DFT results

When SiO2 [P3121] (α-quartz structure, in biaxial tension in (0001), equal strains in the plane, free along its normal) is calculated with DFT-r2SCAN, the Si-O bond length (most elongated bond) under a biaxial strain of 0% is 1.617 Å, the Si-O bond length (most elongated bond) under a biaxial strain of 0.8% is 1.617 Å, the Si-O bond length (most elongated bond) under a biaxial strain of 2% is 1.617 Å, the Si-O bond length (most elongated bond) under a biaxial strain of 4% is 1.617 Å, the Si-O bond length (most elongated bond) under a biaxial strain of 5% is 1.617 Å and the Si-O bond length (most elongated bond) under a biaxial strain of 5.5% is 1.617 Å.